DFT results

formula & space group & system & method & remark & result \\
\hline
tantalum(IV) carbide (TaC) & Fm$\bar{3}$m, no. 225 & $\mathrm{Pd_{C}}$, rich limits set by the pure elements or spontaneous vacancies, ignoring other compounds & RPBE on r²SCAN geometries & not checked against measurements & solution energy of Pd under Ta-rich conditions, relative to bulk Pd 3.52 eV; solution energy of Pd under C-rich conditions, relative to bulk Pd 3.93 eV \\
bare monoclinic HfO2(-111) & - & surface Hf atom (bonded to 6 O, and to S of the adsorbate; 1.1 Å below the adsorbate-free surface's top heavy atom) beside intact adsorbed BuSH, coverage 0.76 per nm² & PBEsol ΔSCF on r²SCAN+rVV10 geometries & its lab check passed, but had no case like this; its calibration, in a metal, may not carry over; less sure for a transition metal in a compound & Hf 4f7/2 BE (vs. E$_{vac}$ of the adsorbate-free surface, one-point calibration to experiment) 21.37 eV \\
amorphous indium gallium zinc oxide with an atomic ratio of In:Ga:Zn = 4:1:1 & - & O atom (bonded to 2 In and 1 Ga at 1.79 to 2.20 Å), defect-free, quenched sample 7 & LAK on r²SCAN geometries & such values missed their lab check; a learned potential made the glass & C_Q(¹⁷O) 3.71 MHz \\
ordered Hf$_{0.5}$Zr$_{0.5}$O$_2$ & Pc, no. 7 & $\mathrm{F_{O}}$-$\mathrm{La_{Hf}}$, polar orthorhombic phase, Hf and Zr in alternate (001) planes, charge -1, spin 1/2, on the O site with 1 Hf and 2 Zr at a mean 2.11 Å, about C1 symmetry, nucleus: Zr with 7 O at 2.07 to 2.21 Å, 3.31 Å from the atom with the most spin & PBEsol on HSE06 geometries & - & net unpaired spin inside the atomic Voronoi polyhedron 0.117 electrons \\
amorphous In$_2$O$_3$ & - & O atom (bonded to 3 In; 2.52 Å from the defect) at an O vacancy holding two H (charge 0; as two H on metals; the missing O was bonded to 3 In; nearest metals In at 2.2 Å, In at 2.3 Å, In at 2.4 Å, In at 3.2 Å and In at 3.2 Å) & r²SCAN & such values missed their lab check; a learned potential made the glass & C_Q(¹⁷O) 5.11 MHz; quadrupolar asymmetry parameter η$_Q$ 0.38 \\
bare Ru(0001) & - & O atom (bonded to C and Si, and to Ru of the surface; one of 2 alike) of intact adsorbed Si(nPr)(OMe)3, coverage 0.63 per nm² & r²SCAN+rVV10 & - & d_O-C 1.45 Å; d_O-Si 1.66 Å; O–Ru bond length to the surface 2.26 Å; height relative to the topmost heavy atom of the surface before adsorption 2.3 Å \\
SiBr$_2$ adsorbed on tetragonal MoSi$_2$(110) with mixed Mo/Si termination & - & - & detailed balance with unit sticking on r²SCAN+rVV10//rev-vdW-DF2 & the same calculation in rev-vdW-DF2 missed its lab check on binding energies; some starts fell apart, so it may be short-lived & log10 of the desorption rate constant in s⁻¹ at 200 °C -16.1; log10 of the desorption rate constant in s⁻¹ at 300 °C -10.4; log10 of the desorption rate constant in s⁻¹ at 400 °C -6.4 \\
amorphous HfO$_2$ film with Ti$_3$AlC(001) top and bottom electrodes & - & Al atom (bonded to 1 F at 1.95 Å and 8 Ti at 2.72 to 3.19 Å; bonded to the added F; in the electrode's outer plane) at F on O's site (1.8 Å into the amorphous HfO2 from the electrode's outer plane) in a stack & LAK ΔSCF on r²SCAN geometries & atoms' shifts narrowly missed their lab check; one small model of the interface; the stack's own moments are left out; the frozen core made Al's shifts 12% off in test molecules & XPS binding-energy shift of Al 2p from the same atom's defect-free value 0.12 eV \\